| Formula | Space group | Theory | Result |
|---|---|---|---|
| Sr3GeO | Pnma | the study of doping limits (r2SCAN+rVV10, against HSE06's band edges) | p-type doping limit relative to the valence band maximum -0.67 eV |
| Ru8Te13S3 | No. 146 | the study of doping limits (r2SCAN+rVV10, against HSE06's band edges) | p-type doping limit relative to the valence band maximum 0.00 eV; n-type doping limit below the CBM -0.95 eV |
| LiCu5As2S8 | Pm | the study of doping limits (r2SCAN, against HSE06's band edges) | p-type doping limit relative to the valence band maximum -0.44 eV; n-type doping limit below the CBM 0.44 eV |
| chalcopyrite CuBTe2 | - | the study of doping limits (r2SCAN+rVV10, against HSE06's band edges) | p-type doping limit relative to the valence band maximum -1.02 eV; n-type doping limit below the CBM 1.50 eV |
| CdSiN2 | No. 33 | the study of doping limits (r2SCAN, against HSE06's band edges) | p-type doping limit relative to the valence band maximum 0.30 eV; n-type doping limit below the CBM -0.07 eV; larger of the n-type and p-type doping limits 0.30 eV |
| SrSiAs2 | No. 122 | the study of doping limits (r2SCAN, against HSE06's band edges) | p-type doping limit relative to the valence band maximum -0.83 eV |
| Cd2SnSiAs4 | I-4 | the study of doping limits (r2SCAN, against HSE06's band edges) | p-type doping limit relative to the valence band maximum 0.01 eV; n-type doping limit below the CBM -0.36 eV |
| cubic RbTaO3 | - | the study of doping limits (r2SCAN, against HSE06's band edges) | p-type doping limit relative to the valence band maximum 1.08 eV; n-type doping limit below the CBM -1.01 eV |